formula  system  theory  remark  Gibbs free energy of the reactant complex relative to the separated reactants at 25 °C [kJ/mol]  Gibbs energy change at 25 °C on going from the separated reactants to transition state 1 (Si-O formation accompanied by 2 H transfers) [kJ/mol]  ΔG(INT1, adduct) at 25 °C relative to separated reactants [kJ/mol]  Gibbs free energy change from the separated reactants to the second intermediate, an adduct, at 25 °C [kJ/mol]  G_rel of the 3rd intermediate (adduct, T = 25 °C, zero at isolated reactants) [kJ/mol]  G_rel of the 4th TS (Si–N bond-breaking step, 25 °C, separated reactants as reference) [kJ/mol]
silicon nitride wet-etch step in which H2O cleaves the Si-N bond of the model cluster Si(NH2)2F-NHSiH3 in aqueous solution  1 further explicit water, in pure water, associative path  DLPNO-CCSD(T)/CBS//B3LYP-D4 plus ωB97M-V/SMD solvation  this method missed its lab check  20.3  84.1  -24.4  48.3  27.2  37.7